monoclinic Sc4Mn5RuSn2 (C2/m) was studied in PBEsol, where its mixing enthalpy with respect to P-3m1 Sc2Ru3Sn and P-3m1 Sc2Mn3Sn equals -3.573 meV/atom, its ν_VRH equals 0.330, its polycrystalline longitudinal sound velocity equals 5.168 km/s, its speed of sound (shear waves, polycrystal) equals 2.602 km/s and its θD from elastic constants equals 348.3 K.

Within r²SCAN+rVV10, monoclinic Sc2MnRu2Sn (C2/m) (remark: doubtful: it includes the strain energy of another functional's geometry) is found to have a mixing enthalpy with respect to P-3m1 Sc2Ru3Sn and P-3m1 Sc2Mn3Sn of -58.56 meV/atom.